Computed values

When SrCa2Al2Ge2 [Immm] is calculated with DFT-r2SCAN, the 44 component of the elastic stiffness tensor in Voigt notation is 33.8 GPa, the 55 component of the elastic stiffness tensor in Voigt notation is 37.9 GPa and the 66 component of the elastic stiffness tensor in Voigt notation is 36.8 GPa. We ran DFT-r2SCAN on ScMg6Ag [P4/mmm] and found that its 11 component of the elastic stiffness tensor in Voigt notation is 93.7 GPa, its 12 component of the elastic stiffness tensor in Voigt notation is 12.6 GPa, its 13 component of the elastic stiffness tensor in Voigt notation is 40.5 GPa, its 33 component of the elastic stiffness tensor in Voigt notation is 57.2 GPa, its 44 component of the elastic stiffness tensor in Voigt notation is 49.8 GPa and its 66 component of the elastic stiffness tensor in Voigt notation is 20.0 GPa. When HfNiAl2 [Cmcm] is calculated with DFT-r2SCAN, the 11 component of the elastic stiffness tensor in Voigt notation is 258 GPa, the 12 component of the elastic stiffness tensor in Voigt notation is 56.8 GPa, the 13 component of the elastic stiffness tensor in Voigt notation is 134 GPa, the 22 component of the elastic stiffness tensor in Voigt notation is 285 GPa, the 23 component of the elastic stiffness tensor in Voigt notation is 94.7 GPa and the 33 component of the elastic stiffness tensor in Voigt notation is 195 GPa. When Ba2PtAg2 [C2/m] is calculated with DFT-r2SCAN, the 11 component of the elastic stiffness tensor in Voigt notation is 51.9 GPa, the 12 component of the elastic stiffness tensor in Voigt notation is 29.5 GPa, the 13 component of the elastic stiffness tensor in Voigt notation is 25.7 GPa, the 22 component of the elastic stiffness tensor in Voigt notation is 56.7 GPa, the 23 component of the elastic stiffness tensor in Voigt notation is 31.2 GPa and the 33 component of the elastic stiffness tensor in Voigt notation is 51.7 GPa. We ran r²SCAN+rVV10 on C5H6N2O5 [P-1] and found that its 24 component of the elastic stiffness tensor in Voigt notation is -14.2 GPa, its 25 component of the elastic stiffness tensor in Voigt notation is 10.7 GPa, its 26 component of the elastic stiffness tensor in Voigt notation is -12.1 GPa, its 34 component of the elastic stiffness tensor in Voigt notation is -21.3 GPa, its 35 component of the elastic stiffness tensor in Voigt notation is -4.6 GPa and its 36 component of the elastic stiffness tensor in Voigt notation is -9.4 GPa. We ran DFT-r2SCAN on PbS3O10 [Pbcn] and found that its 11 component of the elastic stiffness tensor in Voigt notation is 59.3 GPa, its 12 component of the elastic stiffness tensor in Voigt notation is 19.6 GPa, its 13 component of the elastic stiffness tensor in Voigt notation is 13.3 GPa, its 22 component of the elastic stiffness tensor in Voigt notation is 36.8 GPa, its 23 component of the elastic stiffness tensor in Voigt notation is 20.7 GPa and its 33 component of the elastic stiffness tensor in Voigt notation is 53.9 GPa. We ran r²SCAN+U on MgMn2(BO3)2 [R-3] and found that its 11 component of the elastic stiffness tensor in Voigt notation is 306 GPa, its 12 component of the elastic stiffness tensor in Voigt notation is 120 GPa, its 13 component of the elastic stiffness tensor in Voigt notation is 64.5 GPa, its 33 component of the elastic stiffness tensor in Voigt notation is 185 GPa, its 44 component of the elastic stiffness tensor in Voigt notation is 37.7 GPa and its 14 component of the elastic stiffness tensor in Voigt notation is -22.3 GPa. When Ba2ZnSbP [P21/m] is calculated with r²SCAN+rVV10, the 11 component of the elastic stiffness tensor in Voigt notation is 45.6 GPa, the 12 component of the elastic stiffness tensor in Voigt notation is 18.3 GPa, the 13 component of the elastic stiffness tensor in Voigt notation is 23.3 GPa, the 22 component of the elastic stiffness tensor in Voigt notation is 83.0 GPa, the 23 component of the elastic stiffness tensor in Voigt notation is 23.5 GPa and the 33 component of the elastic stiffness tensor in Voigt notation is 55.5 GPa. We ran DFT-r2SCAN on La2Cr2Si2N [C2/m] and found that its 11 component of the elastic stiffness tensor in Voigt notation is 199 GPa, its 12 component of the elastic stiffness tensor in Voigt notation is 49.7 GPa, its 13 component of the elastic stiffness tensor in Voigt notation is 41.1 GPa, its 22 component of the elastic stiffness tensor in Voigt notation is 164 GPa, its 23 component of the elastic stiffness tensor in Voigt notation is 73.4 GPa and its 33 component of the elastic stiffness tensor in Voigt notation is 169 GPa. We ran DFT-r2SCAN on SrY3Al8 [P3m1] and found that its 11 component of the elastic stiffness tensor in Voigt notation is 154 GPa, its 12 component of the elastic stiffness tensor in Voigt notation is 33.6 GPa, its 13 component of the elastic stiffness tensor in Voigt notation is 45.2 GPa, its 33 component of the elastic stiffness tensor in Voigt notation is 115 GPa, its 44 component of the elastic stiffness tensor in Voigt notation is 59.0 GPa and its 14 component of the elastic stiffness tensor in Voigt notation is -0.1 GPa. We ran r²SCAN+rVV10 on Ge2AsTe4 [C2/m] and found that its 44 component of the elastic stiffness tensor in Voigt notation is 22.0 GPa, its 55 component of the elastic stiffness tensor in Voigt notation is 26.9 GPa, its 66 component of the elastic stiffness tensor in Voigt notation is 19.9 GPa, its 15 component of the elastic stiffness tensor in Voigt notation is 2.5 GPa, its 25 component of the elastic stiffness tensor in Voigt notation is -0.8 GPa and its 35 component of the elastic stiffness tensor in Voigt notation is 9.8 GPa. When Tl2PbHfS4 [C2/c] is calculated with r²SCAN+rVV10, the 11 component of the elastic stiffness tensor in Voigt notation is 82.3 GPa, the 12 component of the elastic stiffness tensor in Voigt notation is 25.9 GPa, the 13 component of the elastic stiffness tensor in Voigt notation is 35.2 GPa, the 22 component of the elastic stiffness tensor in Voigt notation is 91.4 GPa, the 23 component of the elastic stiffness tensor in Voigt notation is 38.1 GPa and the 33 component of the elastic stiffness tensor in Voigt notation is 71.5 GPa.